First-principles data

Ba2Pd2LiAgZn2 (#6) / GGA-PBEsol / DOS near E_F (about ±0.4 eV): 0.469 states/eV per atom / ΔE_mix vs. R3m BaPdAgZn and R3m BaPdLiZn: -6.236 meV atom⁻¹
Hf2Se3 (#9), P-on-Se substitution (PSe) (site 3 of 6), site fraction 1/24 / r²SCAN / DOS near E_F (about ±0.4 eV): 0.433 states/eV per atom
LaZn3Si (I4mm), neutral Zn vacancy (4-fold site), 25-atom cell / r²SCAN / DOS near E_F (about ±0.4 eV): 0.315 states/eV per atom
In3BiTe4 (#139), neutral Te vacancy (VTe) (next to 2 Bi and 4 In), 32-atom host supercell / DFT-LDA / DOS near E_F (about ±0.4 eV): 0.426 states/eV per atom
Ag2TcBr6, two-dimensional structure / r2SCAN+D3(BJ) / DOS near E_F (about ±0.4 eV): 0.849 states/eV per atom
Mn2Fe5Co (#160) / DFT-LDA / DOS near E_F (about ±0.4 eV): 1.583 states/eV per atom
SnGe5C2 (#1) / HSE (remark: doubtful: the average over energy may be far from the value at the Fermi level itself, and can even change the other way) / DOS near E_F (about ±0.4 eV): 0.018 states/eV per atom
ruthenium monoboride (#71) / HSE / DOS near E_F (about ±0.4 eV): 0.233 states/eV per atom